Calculated properties

r2SCAN+rVV10 run on K3AsS3 [P2_13] finished: formation energy per atom = -1.13 eV/atom
r2SCAN run on LaPtCuIn5 [Imm2] finished: formation energy per atom = -0.48 eV/atom